Task: estimate the r2SCAN meta-GGA result for Ag-for-Co substitution at the coincidence-site-lattice interface of CoSi₂(111) (Si-terminated) and TaN(0001) (WC-type, Ta-terminated) (one solute atom per 0.86 nm², matched at 7:12 surface cells, rotated by 10.9°, TaN strained by -2.2% and -2.2%) (remark: not checked against measurements; an idealized interface, with no sites tried inside the TaN).
Answer: segregation energy from a substitutional site in bulk CoSi2 (negative if bound) (most stable site) -0.59 eV